{"compound": "Ge", "system": "mercury substitutional, at the measured lattice, charge 0, spin 1, about C3v symmetry, nucleus: Ge with 3 Ge at 2.43 Å and 1 Hg at 2.50 Å, 2.5 Å from the atom with the most spin", "method": "DFT-HSE06", "remark": "the ground state is unsure; probably depends on the cell's size; sensitive to the k-mesh; rough, as it's sensitive to the k-mesh; the isotropic part lacks core polarization", "principal ⁷³Ge hyperfine value (smallest in size) [MHz]": 5.55, "principal ⁷³Ge hyperfine value (middle in size) [MHz]": 5.55, "principal ⁷³Ge hyperfine value (largest in size) [MHz]": 6.28}
{"compound": "argutite (GeO2)", "system": "substitutional iron on the germanium site, charge +1, spin 3/2, about D2h symmetry, nucleus: Ge with 6 O at 1.86 to 1.90 Å, 2.89 Å from the atom with the most spin, mean of 2 alike", "method": "DFT-HSE06", "remark": "the isotropic part lacks core polarization", "principal ⁷³Ge hyperfine value (smallest in size) [MHz]": -4.05, "principal ⁷³Ge hyperfine value (middle in size) [MHz]": -4.05, "principal ⁷³Ge hyperfine value (largest in size) [MHz]": -4.98}